DFT results

crystal & case & theory & remark & segregation energy from a substitutional site in bulk RhAl (negative if bound) (most stable site) [eV] \\
\hline
Ru substituting for Rh at the Σ3 (112)[1-10] symmetric tilt grain boundary in CsCl-type RhAl & one solute atom per 0.87 nm² & DFT (r2SCAN) & not checked against measurements & 0.16 \\